Simulation summary

When NbMo5PtCu (space group Pmm2) is calculated with PET-MAD-S 1.6 (machine-learned potential), the formation energy is -0.03 eV/atom. When SrAgZnSi2 (space group I-4m2) is calculated with SevenNet-l3i5 (machine-learned potential), the formation energy is -0.32 eV/atom. We ran r²SCAN+D4 on In2Al5P7 (space group I-4m2) (remark: doubtful: it includes the strain energy of another functional's geometry) and found that its formation energy is -0.61 eV/atom. When AuLiLu$_2$O$_2$Te$_2$ (space group P$\bar{4}$m2) is calculated with DFT (r2SCAN), the formation energy is -2.12 eV/atom.